Simulation summary

Crystal  Space group  System  Theory  Remark  Surface energy [J/m2]
In2 Mg3 Ni2(10-11) surface  R-3m  11.5 Å film  PET-OMat-S (machine-learned potential)  doubtful: the cells may differ in a second way, such as a distortion that only some of them made, so their differences needn't come from the stated change  0.81
Cu1 Pt1 Sc1(100) surface  I4mm  6.7 Å film  HSE  doubtful: it includes the strain energy of another functional's geometry  1.70
Nb1 Ti1(110) surface  Pm-3m  4.6 Å film  r²SCAN  -  1.96
Co3 Fe4 Pd1(100) surface  I4/mmm  3.8 Å film  PBEsol+SOC  -  2.40
Li2 Se2 Sr1(11-20) surface  P-3m1  12.9 Å film  GGA-PBEsol  -  0.60
Pb1 S2 Se1 Sn2(110) surface  Cmc2$_{1}$  11.3 Å film  HISS  doubtful: it includes the strain energy of another functional's geometry  0.03
Mg3RhGa2  Immm  (010) surface, 8.8 Å film  BEEF-vdW  doubtful: it includes the strain energy of another functional's geometry  0.92
Br1 O2 Sr1 Tl1(010) surface  P2$_{1}$/m  4.4 Å film  HSE  -  0.33
NaO4I  C2/c  (001) surface, 11.7 Å film  MACE-MPA-0 (machine-learned potential)  -  0.14
Bi1 N1 Sr3(11-20) surface  P6$_{3}$/mmc  10.9 Å film  HSE  doubtful: it includes the strain energy of another functional's geometry  0.70
Ag4 Au5(100) surface  I4/mmm  8.6 Å film  EAM (force field)  -  1.15
Pb4 S1 Se4 Sn1(100) surface  I4/m  9.5 Å film  GGA-PBEsol  -  0.35
N3 Sc2 Y1(100) surface  Pmmn  9.7 Å film  GGA-PBEsol  -  2.51
Ga1 Hf4 Zn1(101) surface  P4/mcc  8.1 Å film  GGA-PBEsol  -  1.95
CaB2C2  I4/mcm  (100) surface, 8.0 Å film  GAM  -  1.91
Gd1 Te2(100) surface  P4/nmm  4.4 Å film  HSE  doubtful: it includes the strain energy of another functional's geometry  0.38
PbSn4S5  I4  (100) surface, 9.1 Å film  r2SCAN+SOC  doubtful: it includes the strain energy of another functional's geometry  0.11
Au2 Sc1 Y2(101) surface  P4/mbm  11.8 Å film  PET-OMAD-S (machine-learned potential)  -  1.22
Li1 Mg1 Pt1 Sb1(110) surface  F-43m  6.9 Å film  GGA-PBEsol  -  0.63
beta-SbO2  C2/c  (001) surface, 3.9 Å film  PET-OMat-S (machine-learned potential)  -  0.73
Ba1 Bi1 H1 Mg1(100) surface  P4/nmm  9.4 Å film  PET-OMAD-S (machine-learned potential)  -  0.58
Co3Pt4Ni  I4/mmm  (100) surface, 5.7 Å film  EAM (force field)  -  2.53
Al1 Nb1 Ni2(10-10) surface  P6$_{3}$/mmc  10.4 Å film  GGA-PBEsol  -  3.09
Co5 Ir1 Sc6(010) surface  Cmmm  19.7 Å film  BEEF-vdW  doubtful: it includes the strain energy of another functional's geometry  1.83
F2 H3 K5(100) surface  C2/m  11.1 Å film  r²SCAN  -  0.44
Al1 Cu1 V1(100) surface  P4/nmm  7.6 Å film  DFT-LDA  doubtful: it includes the strain energy of another functional's geometry  2.33
Fe5 Mn2(100) surface  P-1  8.7 Å film  GGA-PBEsol  -  3.22
CaZnGa3  I-4m2  (100) surface, 8.3 Å film  HSE  doubtful: it includes the strain energy of another functional's geometry  0.91
Fe4 Ge2 Lu1(100) surface  P4$_{2}$/mnm  10.5 Å film  WC  doubtful: it includes the strain energy of another functional's geometry  2.16
Cr4 Mo1(100) surface  I4/m  12.9 Å film  r2SCAN+rVV10  -  3.80
Rh2 Ru1(11-20) surface  P-3m1  4.0 Å film  optB86b-vdW  doubtful: it includes the strain energy of another functional's geometry  2.96
F8 Mg1 Y2(001) surface  C2/m  8.6 Å film  DFT-LDA  doubtful: it includes the strain energy of another functional's geometry  0.82